At the HSE06, with r2SCAN's spin-orbit correction level, cubic ZrBaO₃ (wavelength: 193, thickness: 2000, diameter: 80, bias: 5, gap: HSE06, bands: semilocal) shows a calculated energy gap of the photodiode's absorbing layer of 4.68 eV.
According to HSE06, with r2SCAN's spin-orbit correction, Ga₆ZnSiAs₈ in #216 (wavelength: 850, thickness: 600, diameter: 5, bias: 1.2, gap: HSE06, bands: hse06) has a calculated energy gap of the photodiode's absorbing layer of 0.56 eV.